First-principles data

## PdFeF₆ in P2/c
r2SCAN results
largest local moment: 3.88 μB
magnetization: 0.00 T
energy gain of the FM state over the most stable alternative spin configuration: -29.2 meV per magnetic atom